an isolated slab with 6 metal-atom layers built from bulk P21/c ZrO2 in the (100) orientation (O → NH substitution, 1 per 28 Å² on each side) was studied in HSE06 on r²SCAN+rVV10 geometries (remark: not checked against measurements; sensitive to the arrangement of H), where its magnitude of the difference between its faces' vacuum levels equals 0.00 eV and its change in ionisation energy from the bare film (from the bulk band edge, mean of both faces) equals -1.50 eV.
Within LDA on r²SCAN+rVV10 geometries, a free-standing (100) film of 8 cation layers cut from tetragonal (P42/nmc) Hf0.5Zr0.5O2 (indexed on a 3.6 × 3.6 × 5.2 Å cell, Hf and Zr in alternate planes, with 3 × (O replaced by NH) on each face per 37 Å² cell) (remark: not checked against measurements; it may have no barrier to the lower form; sensitive to the arrangement of H; only metastable) is found to have a magnitude of the difference between its faces' vacuum levels of 0.00 eV.
an isolated slab with 8 metal-atom layers built from bulk P21/c HfO2 in the (011) orientation (each surface carrying 1 added NH3 per 37 Å²) was studied in LDA on r²SCAN+rVV10 geometries (remark: not checked against measurements; sensitive to the arrangement of H), where its magnitude of the difference between its faces' vacuum levels equals 0.01 eV.